Crystal  Space group  System  Functional  Remark  Result
Zr3V3C5N  P4/mmm  on the lattice of Ti3V3C5N  r2SCAN+D3(BJ)  -  density of states within about 0.4 eV of the Fermi level 0.417 states/eV per atom
Zr-Rh-Pd-Cu compound ZrRhPdCu  Pmmm, No. 47  -  PET-OMAD-S (machine-learned potential)  -  lowest optical phonon at the zone centre (negative if imaginary) 141.2 cm⁻¹
Ca-Pd-Ag-Zn compound CaPd2AgZn2  P-3m1, No. 164  -  BEEF-vdW  -  bulk modulus 60 GPa
Ag-Au-Sn compound AgAuSn8  C222, No. 21  -  HSE  -  volume 26 Å³/atom
hafnium zirconium vanadium nitride (Hf2ZrVN4)  P3m1, No. 156  -  LDA  doubtful: it includes the strain energy of another functional's geometry  energy of formation -2.1 eV/atom
strontium rhodium phosphide (SrRh2P2)  P3_221, No. 154  -  GGA-PBEsol  -  shear modulus (Hill average) 55.50 GPa; Young's modulus (Hill average) 145.4 GPa; elastic constant C11 188.0 GPa; elastic constant C12 103.1 GPa; elastic constant C13 86.81 GPa; elastic constant C33 219.7 GPa
RuAlCl6  R-3m  +2% uniaxial strain along [0001]  optPBE-vdW  not the ground state  volume 30 Å³/atom
strontium iridium gallium silicide (Sr2Ir2GaSi)  P4mm, No. 99  -  r2SCAN-L  -  volume 23 Å³/atom
lithium chromium molybdenum oxide (Li3CrMo2O6)  C2/m, No. 12  -  r²SCAN  not the ground state; doubtful  highest zone-centre vibration of the computed cell 644.4 cm⁻¹; largest spin moment on one atom 2.296 μB; energy of mixing from LiMoO2 and LiCrO2 in the R-3m structure 45.59 meV/atom
sodium indium bromide (NaIn2Br3)  Immm, No. 71  -  BLYP  without LO-TO splitting  top optical phonon 115 cm-1
scandium gallium copper oxide (ScGaCu2O4)  P-3m1, No. 164  1 + 1 superlattice  r²SCAN  -  density 5.331 g/cm³; mean distance to the nearest neighbour 1.894 Å; lattice constant a 3.099 Å; lattice constant c 11.45 Å; mean distance from Sc to its 6 nearest neighbours 2.087 Å; mean distance from Ga to its 6 nearest neighbours 2.034 Å
NaAgCdSnS4  I-4  -  vdW-DF3-opt2  -  mean electron mass 0.17 m_e
C1 Ge1 Sc2  R3m, No. 160  -  MACE-MPA-0 (machine-learned potential)  without LO-TO splitting  top optical phonon 435 cm-1
wurtzite beryllium telluride  P6_3mc, No. 186  at 4 GPa  r²SCAN  -  volume 21 Å³/atom
zinc silicide (Zn2Si)  Fm-3m, No. 225  -1% biaxial strain in the (001) plane  PET-MAD-S 1.6 (machine-learned potential)  -  energy relative to the unstrained cell 0.908 meV/atom; mean in-plane stress, positive in tension -0.841 GPa
francium sodium thallium chloride (Fr2NaTl3Cl6)  Amm2, No. 38  -  HLE17  -  mean electron mass 0.68 m_e
titanium tantalum carbide (TiTaC)  R3m, No. 160  -  HSE  without LO-TO splitting  top optical phonon 700 cm-1
SrCa3O4  P-43m  -  r²SCAN  -  highest zone-centre vibration of the computed cell 450.1 cm⁻¹; energy of mixing from CaO and SrO in the F-43m structure 11.00 meV/atom
lithium iridium oxide (LiIrO2)  P-3m1, No. 164  -  r2SCAN+D3(BJ)-ATM  without LO-TO splitting  top optical phonon 525 cm-1
BeCuAlSe3  Cm  -  GGA-PBEsol  -  energy of formation -0.6 eV/atom
calcium magnesium selenide (CaMg5Se6)  C2/m, No. 12  -  r²SCAN  -  lowest optical phonon at the zone centre (negative if imaginary) 94.11 cm⁻¹; mean electronic relative permittivity 5.691; long-wavelength refractive index (mean over directions) 2.386
Be1 Pb3 S2 Te2  R3m, No. 160  -  optB86b-vdW  doubtful: it includes the strain energy of another functional's geometry  energy of formation -0.3 eV/atom
TiMo3S6Te2  P3m1  +3% biaxial strain in the (0001) plane, other dimensions held  r2SCAN-L  -  density of states within about 0.4 eV of the Fermi level 0.235 states/eV per atom
La-Ta-Nb-Ru compound La2Ta3NbRu6  I4mm, No. 107  -  HSE03  -  volume 18 Å³/atom